Simulation summary

[LAK] O vacancy in a stack of monoclinic HfO2(001) sandwiched between Ti3AlC(001) electrodes, interface #2, 2.0 Å from the electrode's outermost atomic layer, first shell of 1 Al and 2 Hf, 7.5×10¹³/cm² (remark: one site in one model; far spins add noise; not checked against measurements): E^f at EF of the metal electrode, vs. O2 molecules = 5.80 eV, gettering energy of this site's O into interior interstitial sites of the electrode (negative = favorable) = 1.95 eV, O scavenging energy, site to pre-existing electrode C vacancy (negative if favorable) = 0.64 eV, energy to move O from this site to the nearer interface (negative if favorable) = 0.56 eV